Relaxed structures from a DFT study of interstitial H in amorphous In-Mg oxide (In:Mg = 5:1)

They can include metastable forms and reference structures, such as a clean host or a free molecule. Learned potentials proposed many of the starting structures, and made any amorphous part.

A periodic cell (HIn50Mg10O85, charge +1), relaxed in r2SCAN:
146
Lattice="12.3218 0 0 0 12.3218 0 0 0 12.3218" pbc="T T T"
In 3.284 2.911 0.003
In 3.633 7.284 0.088
O 1.668 7.835 0.12
In 12.115 9.924 0.095
Mg 6.896 3.647 0.163
O 3.537 5.106 0.18
O 3.842 10.02 0.3
O 5.508 7.884 0.928
O 10.104 4.193 1.013
O 9.109 7.481 1.034
O 5.407 0.313 1.079
O 7.295 10.207 1.24
O 0.262 11.625 1.217
In 12.319 4.007 1.264
O 7.413 2.227 1.449
In 7.58 12.277 1.387
In 7.176 6.599 1.45
O 12.127 6.155 1.563
In 9.267 9.539 1.696
In 11.095 0.639 1.921
In 3.882 11.348 1.913
O 5.878 4.876 2.011
O 11.489 9.019 2.01
O 3.831 2.763 2.091
O 9.462 11.664 2.123
Mg 10.19 6.06 2.168
In 1.233 7.718 2.166
In 3.775 4.938 2.323
O 3.321 7.013 2.35
O 2.397 0.32 2.389
In 8.935 3.204 2.451
O 0.032 2.225 2.551
In 5.625 1.894 2.679
O 1.77 4.346 2.774
O 1.956 9.566 2.919
O 8.423 5.09 3.041
In 4.826 8.353 2.989
Mg 1.084 11.346 3.078
O 6.826 0.301 3.361
O 9.752 1.588 3.401
In 2.125 2.176 3.363
O 6.636 7.342 3.414
O 4.92 10.362 3.42
O 11.123 4.507 3.822
O 9.222 9.661 3.896
In 6.466 5.078 4.015
O 9.845 7.049 3.981
In 11.191 8.578 4.072
O 11.661 12.067 4.058
O 0.777 7.26 4.187
In 9.525 11.755 4.33
O 6.278 2.962 4.356
In 0.707 5.113 4.406
In 11.22 2.452 4.614
O 4.345 4.843 4.588
O 3.622 1.58 4.844
In 8.062 8.062 4.846
In 6.316 11.282 4.78
O 3.953 8.182 4.965
In 1.915 9.075 4.993
O 0.924 2.951 5.069
In 9.556 5.288 5.087
O 1.895 11.216 5.067
O 9.22 3.279 5.492
O 7.486 5.951 5.641
O 8.004 0.148 5.707
In 3.461 6.341 5.659
O 12.176 9.332 5.671
Mg 4.476 3.09 5.769
O 6.721 9.435 5.77
In 7.506 2.219 5.883
In 12.307 11.438 6.023
O 1.676 5.539 6.248
In 3.075 0.13 6.274
Mg 4.753 9.412 6.362
O 10.264 11.11 6.426
O 4.942 11.474 6.378
O 11.191 1.896 6.733
O 9.18 8.182 6.672
O 10.781 5.274 6.84
O 6.054 3.315 7.02
O 2.803 9.091 7.01
In 0.892 2.518 7.125
O 1.126 0.425 7.208
O 3.065 2.804 7.404
Mg 10.774 9.249 7.423
In 6.5 5.385 7.463
O 4.374 6.086 7.526
Mg 0.225 5.946 7.622
H 2.374 9.712 7.62
In 9.108 12.312 7.603
In 10.02 3.362 7.708
O 8.37 1.881 7.946
In 7.553 9.108 7.878
In 9.525 6.576 8.126
O 8.444 4.644 8.19
O 11.527 7.506 8.216
O 5.354 9.258 8.24
O 0.054 10.24 8.231
O 0.657 4.131 8.432
In 2.714 4.776 8.355
O 7.313 7.113 8.388
O 7.541 11.174 8.522
In 5.433 11.502 8.538
O 3.358 12.018 8.616
O 1.93 6.706 8.866
In 3.845 7.835 8.87
In 6.959 2.968 9.132
In 0.108 12.061 9.142
O 9.425 9.256 9.156
O 5.552 1.326 9.309
In 3.248 1.694 9.313
In 0.677 8.492 9.358
O 6.032 4.802 9.504
O 10.212 12.247 9.483
O 0.964 1.505 9.816
O 10.624 3.07 9.767
O 2.597 9.188 9.845
O 3.147 3.674 10.101
Mg 0.281 3.379 10.273
O 9.322 6.33 10.261
In 6.929 6.65 10.382
In 8.691 10.814 10.397
O 4.715 6.926 10.597
O 5.322 11.108 10.657
In 9.599 1.485 10.824
Mg 4.636 4.794 10.842
In 3.114 10.945 10.78
O 7.449 8.714 10.941
O 8.167 3.038 10.979
O 0.92 11.183 10.976
In 9.633 8.156 11.147
O 11.787 8.237 11.123
In 9.812 4.529 11.199
O 3.224 0.801 11.4
In 5.629 0.816 11.373
O 11.948 4.857 11.423
O 7.891 0.158 11.485
O 5.293 2.918 11.71
In 0.911 0.758 12.025
O 7.329 5.49 12.042
Mg 0.21 6.598 11.968
O 9.968 10.095 12.008
In 5.951 9.631 12.11
O 11.087 1.292 12.235
O 1.235 2.801 12.31

A periodic cell (HIn50Mg10O85, charge +1), relaxed in HSE06:
146
Lattice="12.3218 0 0 0 12.3218 0 0 0 12.3218" pbc="T T T"
O 1.262 2.784 0.013
In 3.307 2.882 0.018
Mg 6.95 3.605 0.095
In 3.666 7.18 0.107
O 1.723 7.743 0.109
In 12.045 9.979 0.102
O 3.594 5.046 0.212
O 3.859 10.088 0.334
O 5.491 7.89 0.937
O 10.122 4.206 0.99
O 9.067 7.484 1.036
O 5.435 0.353 1.051
O 7.287 10.236 1.214
O 0.276 11.653 1.212
In 0.021 4.013 1.262
O 7.46 2.245 1.443
In 7.587 12.291 1.381
O 12.123 6.154 1.55
In 7.149 6.58 1.466
In 9.231 9.545 1.697
In 11.112 0.646 1.943
In 3.953 11.409 1.931
O 11.429 9.035 1.974
O 3.839 2.739 2.112
O 5.865 4.881 2.082
In 1.257 7.693 2.142
O 9.457 11.685 2.126
Mg 10.183 6.081 2.161
In 8.974 3.228 2.44
In 3.782 4.911 2.363
O 3.332 6.985 2.361
O 2.433 0.297 2.462
In 5.677 1.95 2.642
O 0.04 2.238 2.553
O 1.779 4.348 2.775
O 1.881 9.524 2.941
O 8.43 5.091 3.039
In 4.82 8.334 3.001
Mg 1.101 11.327 3.077
O 6.768 0.293 3.335
O 9.779 1.616 3.401
In 2.13 2.166 3.386
O 6.64 7.351 3.419
O 4.925 10.34 3.41
O 11.13 4.532 3.836
O 9.214 9.669 3.887
In 6.479 5.072 4.049
O 9.839 7.066 3.988
In 11.198 8.585 4.027
O 11.662 12.033 4.045
O 0.74 7.259 4.147
In 9.541 11.748 4.327
O 6.284 2.956 4.357
In 0.719 5.129 4.395
In 11.224 2.501 4.614
O 4.356 4.838 4.626
In 8.067 8.073 4.846
In 6.307 11.279 4.771
O 3.559 1.591 4.925
O 3.932 8.158 4.963
In 1.884 9.038 4.998
O 0.931 2.981 5.053
In 9.564 5.311 5.091
O 1.888 11.173 5.097
O 9.212 3.31 5.482
O 8.008 0.157 5.67
O 7.486 5.955 5.653
In 3.48 6.327 5.697
O 12.142 9.314 5.659
Mg 4.468 3.086 5.8
O 6.725 9.435 5.761
In 7.523 2.228 5.865
In 12.303 11.416 6.009
O 1.659 5.592 6.227
In 3.061 0.094 6.29
Mg 4.747 9.397 6.343
O 10.265 11.136 6.428
O 4.942 11.448 6.358
O 11.221 1.984 6.707
O 9.157 8.183 6.694
O 10.765 5.302 6.853
O 6.079 3.317 7.011
O 2.795 9.06 6.998
In 0.923 2.542 7.095
O 1.079 0.435 7.194
O 3.064 2.865 7.438
Mg 10.769 9.24 7.419
In 6.51 5.38 7.478
Mg 0.224 5.961 7.618
O 4.373 6.084 7.558
H 2.366 9.673 7.609
In 9.069 12.295 7.591
In 10.024 3.378 7.696
O 8.387 1.879 7.917
In 7.535 9.091 7.878
In 9.521 6.58 8.149
O 8.457 4.646 8.197
O 11.518 7.507 8.248
O 5.343 9.242 8.224
O 0.038 10.236 8.239
O 0.677 4.144 8.421
In 2.716 4.799 8.41
O 7.315 7.103 8.411
O 7.521 11.157 8.51
In 5.408 11.481 8.52
O 3.37 12.083 8.528
O 1.929 6.727 8.881
In 3.831 7.846 8.888
In 6.978 2.954 9.105
In 0.108 12.065 9.116
O 9.396 9.249 9.178
O 5.576 1.318 9.299
In 3.268 1.71 9.306
In 0.665 8.507 9.378
O 6.052 4.773 9.501
O 10.196 12.25 9.464
O 0.956 1.496 9.824
O 10.646 3.064 9.752
O 2.587 9.237 9.814
O 3.167 3.667 10.124
Mg 0.299 3.38 10.243
O 9.324 6.321 10.299
In 6.909 6.649 10.391
In 8.682 10.822 10.384
O 4.7 6.902 10.588
O 5.291 11.089 10.632
In 9.617 1.479 10.809
In 3.093 10.937 10.841
O 8.213 3.045 10.945
Mg 4.691 4.748 10.868
O 7.423 8.697 10.956
O 0.896 11.194 10.975
In 9.878 4.515 11.173
In 9.615 8.159 11.156
O 11.788 8.267 11.154
In 5.633 0.788 11.34
O 3.231 0.789 11.367
O 11.99 4.847 11.413
O 7.894 0.161 11.467
O 5.313 2.877 11.72
In 0.872 0.776 11.988
Mg 0.207 6.604 11.963
O 9.927 10.097 12.002
O 7.188 5.488 12.053
In 5.935 9.626 12.115
O 11.068 1.277 12.244

A periodic cell (In50Mg10O85), relaxed in r2SCAN:
145
Lattice="12.3218 0 0 0 12.3218 0 0 0 12.3218" pbc="T T T"
O 1.234 2.803 0.005
In 3.282 2.945 0.007
In 3.594 7.345 0.038
In 12.204 9.86 0.087
Mg 6.905 3.659 0.151
O 3.506 5.138 0.171
O 1.617 7.941 0.155
O 3.854 10.038 0.302
O 5.532 7.881 0.868
O 10.11 4.202 1.026
O 9.132 7.49 1.011
O 5.431 0.366 1.069
O 7.319 10.227 1.219
O 0.294 11.597 1.22
In 0 4.019 1.278
In 7.204 6.602 1.439
In 7.585 12.297 1.407
O 7.429 2.258 1.457
O 12.141 6.165 1.535
In 9.298 9.551 1.672
In 11.126 0.616 1.93
In 3.91 11.416 1.871
O 5.859 4.906 2.013
O 11.473 9.009 1.998
O 3.825 2.793 2.099
O 9.469 11.674 2.127
Mg 10.206 6.086 2.156
O 3.325 7.058 2.249
In 1.24 7.692 2.205
In 3.756 4.989 2.338
O 2.402 0.315 2.438
In 8.949 3.222 2.479
O 0.042 2.222 2.556
In 5.638 1.955 2.675
O 1.765 4.36 2.791
In 4.868 8.39 2.898
O 8.41 5.105 3.046
O 1.875 9.528 3.012
Mg 1.101 11.323 3.118
O 4.977 10.413 3.323
O 6.812 0.348 3.374
O 9.765 1.581 3.398
In 2.129 2.189 3.372
O 6.688 7.377 3.366
O 11.136 4.504 3.833
O 9.24 9.669 3.886
In 6.421 5.149 4.025
O 9.859 7.056 3.975
In 11.216 8.581 4.061
O 11.685 12.055 4.076
O 0.775 7.216 4.219
In 9.536 11.754 4.342
O 6.239 3.023 4.368
In 0.73 5.093 4.465
In 11.217 2.452 4.617
O 4.304 4.975 4.633
In 8.07 8.087 4.832
O 4.089 8.207 4.801
In 6.285 11.294 4.773
O 3.612 1.613 4.87
O 0.919 2.934 5.082
In 9.547 5.296 5.074
In 1.938 9.031 5.084
O 1.926 11.171 5.148
O 9.201 3.284 5.467
O 7.481 5.975 5.646
O 7.987 0.162 5.703
O 12.159 9.311 5.69
Mg 4.445 3.166 5.769
In 3.425 6.526 5.791
O 6.729 9.457 5.766
In 7.48 2.235 5.871
In 12.319 11.401 6.059
In 3.069 0.159 6.307
O 1.692 5.497 6.306
Mg 4.722 9.344 6.348
O 10.25 11.123 6.414
O 4.902 11.442 6.372
O 11.169 1.899 6.732
O 9.165 8.187 6.666
O 10.774 5.266 6.836
O 2.873 8.479 6.929
O 6.038 3.318 7.03
In 0.873 2.508 7.137
O 1.109 0.427 7.232
O 3.044 2.766 7.422
Mg 10.75 9.247 7.411
In 6.487 5.388 7.473
In 9.098 0.003 7.597
O 4.379 5.992 7.59
In 10.011 3.368 7.71
Mg 0.217 5.931 7.655
O 8.362 1.894 7.934
In 7.537 9.118 7.873
In 9.516 6.583 8.11
O 8.436 4.649 8.179
O 11.521 7.513 8.18
O 5.349 9.277 8.237
O 12.32 10.268 8.221
O 0.624 4.101 8.447
In 2.687 4.757 8.353
O 7.304 7.121 8.39
O 7.54 11.189 8.528
In 5.427 11.486 8.527
O 3.359 12.021 8.647
In 3.788 7.83 8.823
O 1.867 6.629 8.996
In 6.959 2.973 9.13
O 9.418 9.268 9.135
In 0.097 12.067 9.159
O 5.553 1.332 9.306
In 3.243 1.695 9.334
In 0.72 8.515 9.259
O 6.058 4.804 9.542
O 10.203 12.265 9.482
O 0.957 1.503 9.844
O 10.609 3.076 9.777
O 2.609 9.136 9.934
O 3.142 3.668 10.11
O 9.327 6.339 10.242
Mg 0.264 3.375 10.29
In 6.923 6.666 10.389
In 8.708 10.822 10.399
O 4.704 6.94 10.577
O 5.331 11.123 10.658
In 9.604 1.49 10.843
Mg 4.61 4.827 10.827
In 3.121 10.944 10.754
O 7.469 8.725 10.93
O 8.165 3.035 10.98
O 11.807 8.234 11.05
O 0.938 11.184 10.968
In 9.668 8.167 11.116
In 9.799 4.548 11.211
O 3.226 0.804 11.427
In 5.643 0.835 11.362
O 11.939 4.861 11.428
O 7.901 0.166 11.495
O 5.29 2.936 11.72
Mg 0.238 6.614 11.923
In 0.925 0.75 12.034
O 7.389 5.49 12.04
O 10.013 10.097 11.989
In 5.971 9.646 12.093
O 11.098 1.28 12.245

A periodic cell (In50Mg10O85), relaxed in HSE06:
145
Lattice="12.3218 0 0 0 12.3218 0 0 0 12.3218" pbc="T T T"
O 1.261 2.789 0.028
In 3.306 2.911 0.025
Mg 6.949 3.622 0.084
In 3.64 7.215 0.061
O 1.694 7.813 0.13
In 12.097 9.942 0.093
O 3.58 5.067 0.205
O 3.868 10.112 0.328
O 5.517 7.886 0.878
O 5.454 0.399 1.043
O 10.126 4.216 1.003
O 9.094 7.494 1.016
O 7.306 10.254 1.196
O 0.296 11.636 1.219
In 0.024 4.026 1.275
O 7.468 2.275 1.448
In 7.588 12.31 1.4
O 12.136 6.164 1.533
In 7.183 6.582 1.456
In 9.253 9.557 1.681
In 3.969 11.466 1.893
In 11.132 0.633 1.95
O 11.417 9.032 1.96
O 3.835 2.763 2.121
O 5.853 4.907 2.084
O 9.46 11.695 2.134
Mg 10.201 6.104 2.153
In 1.276 7.669 2.172
O 3.345 7.021 2.272
In 3.769 4.956 2.383
O 2.433 0.291 2.505
In 8.98 3.246 2.46
In 5.687 2.003 2.644
O 0.049 2.237 2.555
O 1.778 4.355 2.794
In 4.874 8.371 2.911
O 8.422 5.107 3.045
O 1.796 9.494 3.029
Mg 1.108 11.309 3.115
O 6.761 0.341 3.349
O 4.981 10.391 3.318
O 9.788 1.615 3.396
In 2.134 2.174 3.395
O 6.702 7.386 3.371
O 11.145 4.527 3.851
O 9.238 9.676 3.878
O 9.861 7.074 3.985
In 11.237 8.585 4.013
In 6.435 5.14 4.062
O 11.684 12.029 4.07
O 0.754 7.213 4.177
In 9.552 11.746 4.341
O 6.249 3.013 4.369
In 0.743 5.106 4.452
In 11.218 2.497 4.62
O 4.319 4.963 4.672
In 8.082 8.097 4.833
O 4.073 8.184 4.793
In 6.279 11.291 4.764
O 3.556 1.616 4.947
O 0.924 2.957 5.065
In 9.558 5.318 5.08
In 1.913 8.996 5.086
O 1.919 11.127 5.177
O 9.196 3.313 5.464
O 7.994 0.171 5.668
O 7.484 5.978 5.659
O 12.129 9.293 5.677
Mg 4.437 3.159 5.802
In 3.443 6.514 5.813
O 6.738 9.457 5.754
In 7.499 2.245 5.856
In 12.316 11.377 6.049
In 3.057 0.115 6.322
O 1.679 5.533 6.287
Mg 4.721 9.329 6.326
O 10.251 11.147 6.417
O 4.905 11.418 6.353
O 11.198 1.98 6.711
O 9.144 8.187 6.691
O 10.757 5.297 6.852
O 2.883 8.462 6.911
O 6.064 3.319 7.021
In 0.904 2.53 7.108
O 1.07 0.436 7.215
Mg 10.744 9.238 7.411
O 3.044 2.826 7.453
In 6.494 5.383 7.487
Mg 0.219 5.952 7.649
O 4.381 5.992 7.611
In 9.062 12.308 7.586
In 10.018 3.384 7.701
O 8.38 1.891 7.91
In 7.52 9.099 7.872
In 9.511 6.584 8.137
O 8.447 4.648 8.187
O 11.509 7.517 8.221
O 5.343 9.261 8.218
O 12.301 10.266 8.23
O 0.642 4.114 8.431
In 2.687 4.783 8.391
O 7.309 7.108 8.413
O 7.521 11.172 8.512
In 5.403 11.461 8.51
O 3.371 12.08 8.572
In 3.762 7.846 8.826
O 1.86 6.657 8.992
In 6.978 2.959 9.105
In 0.094 12.073 9.134
O 9.388 9.262 9.161
O 5.576 1.325 9.297
In 3.265 1.712 9.325
In 0.696 8.53 9.296
O 6.075 4.775 9.536
O 10.186 12.267 9.465
O 0.946 1.497 9.846
O 10.633 3.072 9.765
O 2.589 9.2 9.879
O 3.15 3.664 10.126
Mg 0.288 3.381 10.259
O 9.338 6.329 10.281
In 6.892 6.666 10.397
In 8.689 10.83 10.384
O 4.684 6.912 10.56
O 5.304 11.105 10.633
In 9.619 1.485 10.826
Mg 4.655 4.772 10.84
In 3.1 10.943 10.808
O 8.21 3.043 10.949
O 7.436 8.709 10.946
O 0.904 11.2 10.971
In 9.64 8.169 11.131
O 11.801 8.273 11.103
In 9.865 4.532 11.185
In 5.647 0.805 11.332
O 3.227 0.793 11.393
O 11.982 4.853 11.422
O 7.901 0.17 11.476
O 5.308 2.895 11.721
Mg 0.229 6.621 11.928
In 0.885 0.773 11.999
O 7.262 5.495 12.049
O 9.956 10.105 11.987
In 5.948 9.644 12.1
O 11.077 1.271 12.253

A periodic cell (HIn50Mg10O85, charge +1), relaxed in r2SCAN:
146
Lattice="12.3218 0 0 0 12.3218 0 0 0 12.3218" pbc="T T T"
O 1.095 2.944 0.026
In 12.236 9.876 0.021
In 3.222 2.961 0.056
Mg 6.881 3.651 0.21
In 3.715 7.288 0.189
O 3.565 5.106 0.282
O 1.728 7.753 0.252
O 3.807 10.071 0.315
O 5.482 0.436 1.036
O 10.201 4.147 0.967
O 5.582 7.926 0.969
O 7.296 10.27 1.017
O 8.964 7.399 1.232
O 0.426 11.565 1.172
In 7.627 12.299 1.338
In 9.205 9.462 1.366
O 7.513 2.253 1.472
In 7.145 6.536 1.487
In 0.023 3.872 1.677
O 12.131 5.966 1.667
O 11.267 8.925 1.678
In 4.046 11.473 1.83
In 11.187 0.465 1.963
O 5.927 4.801 2.05
O 9.48 11.608 1.987
O 3.844 2.71 2.139
Mg 10.201 6.192 2.175
In 1.27 7.344 2.254
O 3.434 6.999 2.363
In 9.07 3.175 2.467
In 3.8 4.896 2.453
O 2.502 0.167 2.61
O 0.131 2.003 2.697
In 5.725 1.96 2.667
O 1.825 4.206 2.965
O 8.506 5.035 3.112
In 4.903 8.348 3.073
Mg 1.14 11.197 3.108
O 1.139 9.234 3.175
O 6.857 0.269 3.318
O 4.94 10.382 3.346
O 9.832 1.498 3.444
In 2.192 2.051 3.491
O 6.637 7.248 3.489
O 9.134 9.676 3.748
In 11.2 8.934 3.767
O 11.229 4.339 3.873
O 11.613 11.682 3.949
O 10.07 7.105 4.02
In 6.491 5.071 4.1
In 9.395 11.732 4.264
O 6.255 2.964 4.404
O 1.438 6.835 4.368
In 0.778 4.89 4.691
O 4.332 4.924 4.696
In 11.169 2.363 4.803
In 8.14 8.073 4.76
In 6.254 11.316 4.789
O 3.604 1.568 5.001
In 9.631 5.288 5.027
O 3.943 8.258 4.96
In 1.768 8.887 5.177
O 1.892 11.031 5.151
O 0.882 2.798 5.254
O 9.243 3.268 5.524
O 7.915 0.182 5.722
O 7.566 5.898 5.708
In 3.272 6.444 5.73
O 11.995 9.146 5.657
O 6.707 9.438 5.703
In 7.493 2.258 5.943
Mg 4.406 3.131 5.872
In 12.259 11.311 6.005
In 2.986 0.074 6.342
Mg 4.711 9.396 6.333
O 10.166 11.152 6.309
O 4.86 11.432 6.375
O 1.644 5.405 6.573
O 9.091 8.157 6.627
O 11.123 1.864 6.931
O 10.749 5.25 6.87
O 6.016 3.348 7.057
O 2.497 8.447 7.139
O 1.035 0.394 7.169
Mg 10.665 9.232 7.247
In 0.834 2.483 7.36
O 3.005 2.83 7.514
In 6.39 5.413 7.489
O 4.298 6.081 7.59
In 9.069 12.3 7.617
In 9.984 3.366 7.83
Mg 0.089 5.908 7.799
In 7.46 9.147 7.804
O 8.337 1.892 7.984
In 9.343 6.513 7.96
O 12.225 10.35 8.058
O 5.29 9.296 8.188
O 8.385 4.622 8.254
O 11.422 7.558 8.328
In 2.634 4.793 8.441
O 7.223 7.146 8.357
O 7.451 11.216 8.506
In 5.367 11.53 8.53
O 0.534 4.144 8.614
O 3.305 12.085 8.634
In 1.035 8.731 8.751
In 3.925 7.816 8.907
O 9.383 9.461 8.889
In 6.925 3.013 9.148
In 0.001 12.125 9.105
O 5.495 1.393 9.301
O 1.845 6.621 9.287
In 3.244 1.751 9.378
O 10.173 12.316 9.481
O 6.043 4.863 9.559
O 0.877 1.607 9.764
O 2.741 9.191 9.907
O 10.553 3.229 9.97
O 3.12 3.72 10.198
O 9.295 6.494 10.171
In 10.361 8.256 10.288
Mg 0.19 3.482 10.448
In 7.019 6.774 10.417
In 8.543 10.723 10.413
O 4.779 6.949 10.684
O 0.004 8.521 10.736
O 7.27 8.904 10.692
O 5.243 11.231 10.66
In 3.07 11.014 10.77
In 9.586 1.503 10.881
Mg 4.648 4.819 10.889
O 0.917 11.288 10.867
O 8.079 2.994 11.002
Mg 0.946 6.825 11.051
In 5.716 0.899 11.336
In 9.56 4.679 11.252
O 11.916 5.364 11.308
O 7.888 0.176 11.448
O 3.097 0.892 11.483
O 10.053 9.886 11.691
O 5.264 2.953 11.762
In 0.867 0.819 11.964
O 7.484 5.455 12.018
In 5.857 9.639 12.016
O 11.079 1.209 12.292
H 11.903 5.579 12.275

A periodic cell (HIn50Mg10O85, charge +1), relaxed in HSE06:
146
Lattice="12.3218 0 0 0 12.3218 0 0 0 12.3218" pbc="T T T"
O 1.108 2.96 0.01
In 3.238 2.939 0.05
Mg 6.902 3.631 0.171
In 3.761 7.188 0.202
O 3.633 5.048 0.3
O 1.799 7.649 0.253
O 3.814 10.123 0.328
O 5.486 0.435 1.018
O 10.21 4.159 0.961
O 5.585 7.919 0.975
O 7.304 10.286 0.988
O 0.416 11.599 1.16
O 8.954 7.404 1.281
In 7.619 12.303 1.343
In 9.183 9.467 1.379
O 7.525 2.259 1.469
In 7.147 6.526 1.502
In 0.048 3.887 1.661
O 12.137 5.973 1.695
O 11.235 9.006 1.675
In 4.074 11.485 1.865
In 11.19 0.488 1.97
O 9.468 11.641 2.01
O 3.851 2.685 2.14
O 5.937 4.808 2.085
Mg 10.201 6.181 2.195
In 1.311 7.328 2.249
In 9.083 3.183 2.447
O 3.465 6.96 2.378
In 3.82 4.862 2.477
O 2.515 0.134 2.657
O 0.146 2.026 2.658
In 5.742 1.98 2.652
O 1.844 4.196 2.959
O 8.519 5.018 3.13
In 4.906 8.321 3.091
Mg 1.128 11.175 3.095
O 1.116 9.206 3.175
O 6.798 0.264 3.302
O 4.967 10.35 3.34
O 9.856 1.533 3.448
In 2.187 2.034 3.491
O 6.649 7.248 3.503
In 11.192 8.92 3.753
O 9.139 9.686 3.759
O 11.242 4.367 3.909
O 10.058 7.11 4.034
O 11.622 11.704 3.953
In 6.5 5.064 4.121
In 9.427 11.735 4.27
O 6.259 2.959 4.402
O 1.464 6.825 4.363
In 0.805 4.887 4.677
O 4.339 4.923 4.714
In 11.161 2.405 4.819
In 8.149 8.081 4.762
In 6.259 11.313 4.787
O 3.564 1.574 5.032
In 9.629 5.293 5.04
O 3.936 8.248 4.97
O 0.881 2.801 5.233
In 1.748 8.866 5.182
O 1.885 10.997 5.171
O 9.237 3.282 5.538
O 11.973 9.15 5.641
O 7.923 0.187 5.691
O 7.558 5.887 5.723
In 3.276 6.44 5.747
O 6.721 9.442 5.702
In 7.499 2.263 5.933
Mg 4.4 3.127 5.883
In 12.259 11.302 6
In 2.977 0.054 6.337
Mg 4.729 9.392 6.312
O 10.172 11.182 6.317
O 4.859 11.42 6.36
O 1.639 5.405 6.567
O 9.077 8.151 6.642
O 11.15 1.937 6.926
O 10.719 5.277 6.893
O 6.024 3.346 7.051
O 2.454 8.411 7.134
O 1.019 0.401 7.15
Mg 10.658 9.235 7.247
In 0.854 2.499 7.338
O 3 2.858 7.526
In 6.384 5.403 7.503
O 4.295 6.08 7.604
In 9.034 12.282 7.62
In 9.977 3.374 7.835
Mg 0.08 5.913 7.784
In 7.445 9.129 7.802
O 8.338 1.884 7.963
In 9.321 6.511 7.974
O 12.222 10.355 8.057
O 5.278 9.277 8.169
O 8.384 4.616 8.265
O 11.437 7.574 8.346
O 7.218 7.136 8.372
In 2.623 4.806 8.452
O 7.428 11.195 8.499
In 5.341 11.504 8.523
O 0.543 4.156 8.605
O 3.313 12.119 8.593
In 1.032 8.744 8.751
In 3.907 7.817 8.914
O 9.361 9.454 8.9
In 6.932 2.997 9.135
In 12.317 12.142 9.08
O 5.505 1.385 9.302
O 1.868 6.638 9.303
In 3.26 1.759 9.366
O 10.173 0.01 9.453
O 6.063 4.842 9.563
O 0.862 1.613 9.752
O 2.741 9.24 9.863
O 10.553 3.241 9.972
O 3.135 3.714 10.19
O 9.301 6.505 10.181
In 10.38 8.259 10.27
Mg 0.191 3.492 10.428
In 7.011 6.771 10.426
In 8.496 10.695 10.419
O 5.219 11.224 10.645
O 4.779 6.927 10.673
O 7.223 8.9 10.705
O 0.003 8.546 10.777
In 3.051 11.021 10.803
In 9.595 1.495 10.865
Mg 4.666 4.783 10.875
O 0.895 11.314 10.856
O 8.099 2.986 10.982
Mg 0.949 6.846 11.049
In 9.566 4.68 11.244
In 5.731 0.875 11.321
O 11.92 5.384 11.305
O 7.891 0.166 11.438
O 3.07 0.896 11.46
O 10.014 9.878 11.679
O 5.278 2.919 11.757
In 0.844 0.849 11.932
O 7.486 5.457 12.026
In 5.83 9.642 12.036
O 11.065 1.2 12.286
H 11.902 5.592 12.267
In 12.141 9.962 12.32
